{"formula": "tetragonal Mg6CrVO8", "sg": "P4/mmm", "xc": "r²SCAN+U", "maximum local spin magnetic moment μ_spin within a sphere [Bohr magnetons]": 3.18}
{"formula": "monoclinic MnTiSe3", "sg": "P2_1/m", "xc": "r²SCAN+rVV10", "maximum local spin magnetic moment μ_spin within a sphere [Bohr magnetons]": 4.22}
{"formula": "tetragonal Bi2NiO6", "sg": "P4_2/mnm", "xc": "r²SCAN+U", "maximum local spin magnetic moment μ_spin within a sphere [Bohr magnetons]": 1.69, "ΔE (lowest non-altermagnetic order minus lowest altermagnetic order) [meV per magnetic atom]": -15}
{"formula": "tetragonal V4MoMn3", "sg": "P4/mmm", "xc": "r²SCAN", "maximum local spin magnetic moment μ_spin within a sphere [Bohr magnetons]": 2.76}
{"formula": "monoclinic LaCrSbO6", "sg": "Cc", "xc": "r²SCAN+U", "maximum local spin magnetic moment μ_spin within a sphere [Bohr magnetons]": 1.69, "ΔE (lowest non-altermagnetic order minus lowest altermagnetic order) [meV per magnetic atom]": -2.2}
{"formula": "orthorhombic C4H4CuN4O6", "sg": "Pmna", "xc": "r²SCAN+rVV10", "maximum local spin magnetic moment μ_spin within a sphere [Bohr magnetons]": 0.64, "ΔE (lowest non-altermagnetic order minus lowest altermagnetic order) [meV per magnetic atom]": -2.5}
{"formula": "Y5Co2Te", "sg": "I4/mcm", "xc": "r²SCAN", "maximum local spin magnetic moment μ_spin within a sphere [Bohr magnetons]": 1.31, "ΔE (lowest non-altermagnetic order minus lowest altermagnetic order) [meV per magnetic atom]": -29}
{"formula": "monoclinic Sr2Cu(SeO3)2Cl2", "sg": "P2_1/c", "xc": "r²SCAN+U", "maximum local spin magnetic moment μ_spin within a sphere [Bohr magnetons]": 0.73, "ΔE (lowest non-altermagnetic order minus lowest altermagnetic order) [meV per magnetic atom]": -7.5}
{"formula": "rhombohedral Sc4Co2Ir", "sg": "R-3m", "xc": "r²SCAN", "maximum local spin magnetic moment μ_spin within a sphere [Bohr magnetons]": 1.03}
{"formula": "CaMo(PO4)2", "sg": "C2/m", "xc": "r²SCAN+U", "maximum local spin magnetic moment μ_spin within a sphere [Bohr magnetons]": 1.10}
{"formula": "MnPd3Ga", "sg": "C2/c", "xc": "r²SCAN", "maximum local spin magnetic moment μ_spin within a sphere [Bohr magnetons]": 4.07}
{"formula": "tetragonal MnRh3Ir12", "sg": "P4/mmm", "xc": "r²SCAN", "maximum local spin magnetic moment μ_spin within a sphere [Bohr magnetons]": 3.37}
{"formula": "orthorhombic K3CoO2", "sg": "Pnma", "xc": "r²SCAN", "maximum local spin magnetic moment μ_spin within a sphere [Bohr magnetons]": 1.67, "ΔE (lowest non-altermagnetic order minus lowest altermagnetic order) [meV per magnetic atom]": -2.7}
{"formula": "triclinic FeIn2SnO6", "sg": "P1", "xc": "r²SCAN+U", "maximum local spin magnetic moment μ_spin within a sphere [Bohr magnetons]": 3.42}
{"formula": "monoclinic V4CSe5", "sg": "C2/m", "xc": "r²SCAN", "maximum local spin magnetic moment μ_spin within a sphere [Bohr magnetons]": 1.31}
{"formula": "orthorhombic Zr3CoSn2", "sg": "Pnma", "xc": "r²SCAN", "maximum local spin magnetic moment μ_spin within a sphere [Bohr magnetons]": 1.42, "mean spin splitting ⟨ΔEs⟩ of the filled bands (topmost 1 eV) [eV]": 0.029, "mean spin splitting ⟨ΔEs⟩ of the empty bands (lowest 1 eV) [eV]": 0.028, "maximum spin polarisation of the current [%]": 20, "ΔE (lowest non-altermagnetic order minus lowest altermagnetic order) [meV per magnetic atom]": 4.4}
{"formula": "monoclinic Na2NpTe3", "sg": "C2/m", "xc": "r²SCAN+rVV10", "maximum local spin magnetic moment μ_spin within a sphere [Bohr magnetons]": 3.28}
{"formula": "YCo5P2", "sg": "Immm", "xc": "r²SCAN", "maximum local spin magnetic moment μ_spin within a sphere [Bohr magnetons]": 1.02}
{"formula": "monoclinic WBr2Cl2", "sg": "C2/m", "xc": "r²SCAN+U+rVV10", "maximum local spin magnetic moment μ_spin within a sphere [Bohr magnetons]": 1.21}
{"formula": "monoclinic RbTlCuCl4", "sg": "P2_1/m", "xc": "r²SCAN+U+rVV10", "maximum local spin magnetic moment μ_spin within a sphere [Bohr magnetons]": 0.59}
{"formula": "rhombohedral Cu2O3", "sg": "R-3c", "xc": "r²SCAN", "maximum local spin magnetic moment μ_spin within a sphere [Bohr magnetons]": 0.83, "mean spin splitting ⟨ΔEs⟩ of the filled bands (topmost 1 eV) [eV]": 0.068, "mean spin splitting ⟨ΔEs⟩ of the empty bands (lowest 1 eV) [eV]": 0.042, "ΔE (lowest non-altermagnetic order minus lowest altermagnetic order) [meV per magnetic atom]": 23}
{"formula": "orthorhombic ScCo5P2", "sg": "Immm", "xc": "r²SCAN", "maximum local spin magnetic moment μ_spin within a sphere [Bohr magnetons]": 1.40}
{"formula": "Co4B6O13", "sg": "I-43m", "xc": "r²SCAN+U", "maximum local spin magnetic moment μ_spin within a sphere [Bohr magnetons]": 2.52, "mean spin splitting ⟨ΔEs⟩ of the filled bands (topmost 1 eV) [eV]": 0.041, "mean spin splitting ⟨ΔEs⟩ of the empty bands (lowest 1 eV) [eV]": 0.022}
{"formula": "K2NaPuO5", "sg": "Immm", "xc": "r²SCAN+U", "maximum local spin magnetic moment μ_spin within a sphere [Bohr magnetons]": 1.13}
{"formula": "orthorhombic MoFeP", "sg": "Pnma", "xc": "r²SCAN", "maximum local spin magnetic moment μ_spin within a sphere [Bohr magnetons]": 0.44, "mean spin splitting ⟨ΔEs⟩ of the filled bands (topmost 1 eV) [eV]": 0.036, "mean spin splitting ⟨ΔEs⟩ of the empty bands (lowest 1 eV) [eV]": 0.038, "maximum spin polarisation of the current [%]": 18, "ΔE (lowest non-altermagnetic order minus lowest altermagnetic order) [meV per magnetic atom]": 3.4}
{"formula": "orthorhombic RbSrPdF6", "sg": "Imma", "xc": "r²SCAN", "maximum local spin magnetic moment μ_spin within a sphere [Bohr magnetons]": 0.57, "mean spin splitting ⟨ΔEs⟩ of the filled bands (topmost 1 eV) [eV]": 0.005, "mean spin splitting ⟨ΔEs⟩ of the empty bands (lowest 1 eV) [eV]": 0.007, "ΔE (lowest non-altermagnetic order minus lowest altermagnetic order) [meV per magnetic atom]": 0.0}
{"formula": "Li2TaVS4", "sg": "P-6m2", "xc": "r²SCAN", "maximum local spin magnetic moment μ_spin within a sphere [Bohr magnetons]": 1.27}
{"formula": "orthorhombic Sc3FeC3", "sg": "Cmcm", "xc": "r²SCAN", "maximum local spin magnetic moment μ_spin within a sphere [Bohr magnetons]": 1.48}
{"formula": "Ti9O17", "sg": "P-1", "xc": "r²SCAN+U", "maximum local spin magnetic moment μ_spin within a sphere [Bohr magnetons]": 0.58}
{"formula": "Mg6MnS8", "sg": "Fm-3m", "xc": "r²SCAN", "maximum local spin magnetic moment μ_spin within a sphere [Bohr magnetons]": 3.12}
{"formula": "V2ZnAl", "sg": "P4/mmm", "xc": "r²SCAN", "maximum local spin magnetic moment μ_spin within a sphere [Bohr magnetons]": 1.66, "ΔE (lowest non-altermagnetic order minus lowest altermagnetic order) [meV per magnetic atom]": -120}
{"formula": "YSc2Sb", "sg": "Cmcm", "xc": "r²SCAN+rVV10", "maximum local spin magnetic moment μ_spin within a sphere [Bohr magnetons]": 0.40, "ΔE (lowest non-altermagnetic order minus lowest altermagnetic order) [meV per magnetic atom]": -8.0}